chi-WCo₃; MACE-MPA-0 (machine-learned potential); formation enthalpy -0.08 eV atom⁻¹
Cu₃SbTe₂Se₂ [C2, monoclinic]; HSE06 (remark: doubtful: it includes the strain energy of another functional's geometry); formation enthalpy -0.20 eV atom⁻¹
La₅P₄Sb [C2/m, monoclinic]; r²SCAN (remark: doubtful: it includes the strain energy of another functional's geometry); formation enthalpy -1.73 eV atom⁻¹
Ni₇Li₄Cu [Pm, monoclinic]; PBEsol; formation enthalpy 0.02 eV atom⁻¹